With ωB97X-D3(BJ), we obtain for gaseous Te(OH)(OtBu)⁺ (doublet, cation of: (tert-butoxo)(hydroxo)tellurium) a Hirshfeld charge q(Te) of 0.84 e, a Hirshfeld charge of the hydroxo ligand of 0.00 e, a total Hirshfeld charge of the OC(CH₃)₃ fragment of 0.16 e, a Hirshfeld spin on Te of 0.71, an unpaired spin population on the hydroxyl ligand from Hirshfeld analysis of 0.11 and a net spin population on the t-butoxy moiety from Hirshfeld partitioning of 0.17.
Calculations on the ligand transfer O* + GeF4 → O-GeF3* + F*, which hands F to a top Si atom (originally bonded to 4 O) on a-SiO2 carrying 1.4 free OH nm⁻² (1.45 nm² cell) with r2SCAN+rVV10 (remark: one patch of a glass that a learned potential made; the site is in a strained three-membered ring; the surface is metastable, as it has a lower form) yield a ΔZPE_ads (before reaction) of 0.05 eV and a difference in zero-point vibrational energy between the product and the separated reactants of 0.05 eV.